HSE06 hybrid DFT predicts that EuCdPb [P63mc, #186] has a calculated VBM–CBM gap of 0.0 eV.